Calculated properties

crystal & system & theory & remark & result \\
\hline
amorphous SiO2 with a surface OH concentration of 4.1 per nm² & reaction O-H* + O-AlCl2* → (O)2AlCl* + HCl (later ligand exchange; following O-H* + AlCl3 → O-AlCl2* + HCl; the grafted Al is bonded to one O and one OH of the surface), 1.45 nm² cell & HSE06-D3(BJ)//r2SCAN+rVV10 & r2SCAN+rVV10 missed its lab check on barriers; one patch of a glass that a learned potential made & activation barrier 1.37 eV \\
Cl:Si(001)-2×1 & reaction GeCl2(g) + Cl* → GeCl3* (insertion in a surface bond) at a surface Si atom, 2.36 nm² cell & RPBE//r2SCAN+rVV10 & not checked against measurements & activation barrier (from the adsorbed state) 1.43 eV; transition-state energy (relative to the separated reactants) 1.58 eV; reverse barrier 0.54 eV; overall barrier (largest rise from any state to a later one) 1.58 eV \\